At the DFT-r2SCAN level, W<sub>Ga</sub> in D019 Mn<sub>3</sub>Ga (1 out of 6) (remark: not the ground state; doubtful) shows an energy of substitution of 1.35 eV. According to DFT-HSE06, the (100) surface of BaRhGe3 (I4mm) (9.0 Å film) has a work function Φ of 3.48 eV.